DFT results

With r²SCAN+rVV10 with HSE06 band edges, we obtain for the hexagonal tantalum diboride (0001)/rhombohedral La4Ti3O12(0001) contact (remark: this method failed a lab check: a barrier's change between two metals on one substrate) a Schottky barrier height for electrons of 0.401 eV and a Schottky barrier height for holes of 4.09 eV. With r²SCAN+rVV10 with HSE06 band edges, we obtain for Fm-3m VN(100) on I4/mmm Ba2ZrO4(001) (remark: this method failed a lab check: a barrier's change between two metals on one substrate) a Schottky barrier height for electrons of 0.903 eV and a Schottky barrier height for holes of 3.71 eV. With r²SCAN+rVV10 with HSE06 band edges, we obtain for R-3m Bi(01-15) on P4/nmm BaHCl(001) (remark: this method failed a lab check: a barrier's change between two metals on one substrate) a Schottky barrier height for electrons of 2.02 eV and a Schottky barrier height for holes of 2.41 eV. Calculations on Fm-3m Al(111) on P63/m Ba4Ta2O9(0001) with r²SCAN+rVV10 with HSE06 band edges (remark: this method failed a lab check: a barrier's change between two metals on one substrate) yield a Schottky barrier height for electrons of 4.75 eV and a Schottky barrier height for holes of 0.853 eV. With r²SCAN with HSE06 band edges, we obtain for manganese monosilicide on a silicon(001) substrate a Schottky barrier height for electrons of 0.571 eV and a Schottky barrier height for holes of 0.548 eV. Experiment gives MnSi on Si a Schottky barrier for electrons of 0.76 eV ((111) face, n-type Si, polycrystalline metal, photoresponse). Calculations on the B2 HoHg(111)/trigonal selenium(10-10) contact with r²SCAN+rVV10 with HSE06 band edges (remark: this method failed a lab check: a barrier's change between two metals on one substrate; 4f levels left out) yield a Schottky barrier height for electrons of 0.430 eV and a Schottky barrier height for holes of 1.15 eV. Calculations on Im-3m Ta(100) on I41/a HfGeO4(001) with r²SCAN+rVV10 with HSE06 band edges (remark: this method failed a lab check: a barrier's change between two metals on one substrate) yield a Schottky barrier height for electrons of 0.882 eV and a Schottky barrier height for holes of 5.36 eV. With r²SCAN+rVV10 with HSE06 band edges, we obtain for the orthorhombic platinum digermanide (110)/monoclinic magnesium tungstate (110) contact (remark: this method failed a lab check: a barrier's change between two metals on one substrate) a Schottky barrier height for electrons of 0.470 eV and a Schottky barrier height for holes of 4.34 eV. Calculations on the tetragonal titanium diantimonide (110)/B1 lithium hydride (100) contact with r²SCAN+rVV10 with HSE06 band edges (remark: this method failed a lab check: a barrier's change between two metals on one substrate) yield a Schottky barrier height for electrons of 2.95 eV and a Schottky barrier height for holes of 1.01 eV. Calculations on the tetragonal TiGa3(112)/rhombohedral BiAlO3(11-20) contact with r²SCAN+rVV10 with HSE06 band edges (remark: this method failed a lab check: a barrier's change between two metals on one substrate) yield a Schottky barrier height for electrons of 0.576 eV and a Schottky barrier height for holes of 3.10 eV. Calculations on monolayer SnS2 on Au(100) with r²SCAN+rVV10 with HSE06 band edges (remark: this method failed a lab check: a barrier's change between two contacts, against spectra) yield a Schottky barrier height for electrons of 0.164 eV and a Schottky barrier height for holes of 2.30 eV. With r²SCAN+rVV10 with HSE06 band edges, we obtain for the tetragonal Ti5Si4(101)/rhombohedral aluminum fluoride (01-12) contact (remark: this method failed a lab check: a barrier's change between two metals on one substrate) a Schottky barrier height for electrons of 2.88 eV and a Schottky barrier height for holes of 7.87 eV. Calculations on Fm-3m Rh(111) on F-43m GaAs(111)B with r²SCAN+rVV10 with HSE06 band edges (remark: this method failed a lab check: a barrier's change between two metals on one substrate) yield a Schottky barrier height for electrons of 0.650 eV and a Schottky barrier height for holes of 0.655 eV. In the lab, Rh on GaAs shows a Schottky barrier for electrons of 0.9 eV (single crystal, (100) face, n-type, air-exposed surface, interface reacted (As-enriched)). Calculations on monolayer phosphorene on Cu(100) with r²SCAN+rVV10 with HSE06 band edges (remark: this method failed a lab check: a barrier's change between two contacts, against spectra) yield a Schottky barrier height for electrons of 0.399 eV and a Schottky barrier height for holes of 1.12 eV. With r²SCAN+rVV10 with HSE06 band edges, we obtain for the face-centered cubic palladium(110)/bixbyite dysprosium oxide (110) contact (remark: this method failed a lab check: a barrier's change between two metals on one substrate; 4f levels left out) a Schottky barrier height for electrons of 2.51 eV and a Schottky barrier height for holes of 2.98 eV. With r²SCAN with HSE06 band edges, we obtain for gold on a SiGe(001) substrate a Schottky barrier height for electrons of 0.852 eV and a Schottky barrier height for holes of 0.183 eV. Calculations on monolayer SnS on Fe(110) with r²SCAN+rVV10 with HSE06 band edges (remark: the sheet didn't stay whole; this method failed a lab check: a barrier's change between two contacts, against spectra) yield a Schottky barrier height for electrons of 1.13 eV and a Schottky barrier height for holes of 1.00 eV. Calculations on Fm-3m Au(100) on Fm-3m MgS(100) with r²SCAN+rVV10 with HSE06 band edges (remark: this method failed a lab check: a barrier's change between two metals on one substrate) yield a Schottky barrier height for electrons of 2.00 eV and a Schottky barrier height for holes of 1.83 eV. Calculations on the tantalum diselenide/monolayer MoSi2N4 contact with r²SCAN+rVV10 with HSE06 band edges (remark: this method failed a lab check: a barrier's change between two contacts, against spectra) yield a Schottky barrier height for electrons of 1.88 eV and a Schottky barrier height for holes of 0.497 eV. Calculations on the orthorhombic scandium monogermanide (001)/tetragonal Ba3In2O6(001) contact with r²SCAN+rVV10 with HSE06 band edges (remark: this method failed a lab check: a barrier's change between two metals on one substrate) yield a Schottky barrier height for electrons of -0.439 eV and a Schottky barrier height for holes of 2.56 eV. Calculations on Zr-terminated strontium zirconate (101) covered by rhodium(111) with r²SCAN+rVV10 with HSE06 band edges yield a Schottky barrier height for electrons of 2.45 eV. With r²SCAN+rVV10 with HSE06 band edges, we obtain for the hexagonal LaCu2(10-10)/tetragonal AgYTe2(100) contact, coincidence cell 4 (remark: this method failed a lab check: a barrier's change between two metals on one substrate) a Schottky barrier height for electrons of 0.816 eV and a Schottky barrier height for holes of 0.621 eV. With r²SCAN+rVV10 with HSE06 band edges, we obtain for the hafnium nitride (100)/monolayer tin monoxide contact (remark: this method failed a lab check: a barrier's change between two contacts, against spectra) a Schottky barrier height for electrons of 1.33 eV and a Schottky barrier height for holes of 2.65 eV. With r²SCAN+rVV10 with HSE06 band edges, we obtain for the hexagonal carbon(0001)/orthorhombic strontium hydride (001) contact (remark: this method failed a lab check: a barrier's change between two metals on one substrate) a Schottky barrier height for electrons of 3.71 eV and a Schottky barrier height for holes of 0.501 eV. Calculations on Fm-3m Al(110) on P-3m1 ThCu2P2(0001) with r²SCAN+rVV10 with HSE06 band edges (remark: this method failed a lab check: a barrier's change between two metals on one substrate) yield a Schottky barrier height for electrons of -0.198 eV and a Schottky barrier height for holes of 0.548 eV. With r²SCAN+rVV10 with HSE06 band edges, we obtain for the tetragonal Mn2Au(001)/orthorhombic silver thiophosphate (100) contact, coincidence cell 2 (remark: this method failed a lab check: a barrier's change between two metals on one substrate) a Schottky barrier height for electrons of 1.48 eV and a Schottky barrier height for holes of 0.813 eV. With r²SCAN+rVV10 with HSE06 band edges, we obtain for P21/c Pt5Se4(001) on Pnma CaH2(100) (remark: this method failed a lab check: a barrier's change between two metals on one substrate) a Schottky barrier height for electrons of 2.21 eV and a Schottky barrier height for holes of 1.91 eV. Calculations on C2/m CoGe(001) on P63/mmc YCuO2(10-10) with r²SCAN+rVV10 with HSE06 band edges (remark: this method failed a lab check: a barrier's change between two metals on one substrate) yield a Schottky barrier height for electrons of 1.96 eV and a Schottky barrier height for holes of 1.97 eV. Calculations on the tetragonal yttrium disilicide (001)/orthorhombic scandium(III) selenide (001) contact with r²SCAN+rVV10 with HSE06 band edges (remark: this method failed a lab check: a barrier's change between two metals on one substrate) yield a Schottky barrier height for electrons of 0.322 eV and a Schottky barrier height for holes of 0.928 eV. With r²SCAN+rVV10 with HSE06 band edges, we obtain for the hexagonal tungsten carbide (11-20)/chalcopyrite silver gallium telluride (101) contact (remark: this method failed a lab check: a barrier's change between two metals on one substrate) a Schottky barrier height for electrons of 0.653 eV and a Schottky barrier height for holes of 0.406 eV. With r²SCAN+rVV10 with HSE06 band edges, we obtain for monolayer WSSe (S side down) on PdBi2 (remark: this method failed a lab check: a barrier's change between two contacts, against spectra) a Schottky barrier height for electrons of 0.272 eV and a Schottky barrier height for holes of 1.66 eV. With r²SCAN+rVV10 with HSE06 band edges, we obtain for Pt(111) on ZrO2(001) (tetragonal zirconia structure) a Schottky barrier height for electrons of 2.01 eV.